tetragonal CuAl2 (I4/mcm), osmium diffusion via vacancies, occupying the Al lattice site, associated with a missing Al atom
functional: r2SCAN
transition-state osmium magnetic moment: 0 μ_B
relaxation volume at the saddle point: -12.0 Å3
closest Os-Al contact in the saddle-point configuration: 2.42 angstrom
closest Os-Cu contact in the saddle-point configuration: 2.52 angstrom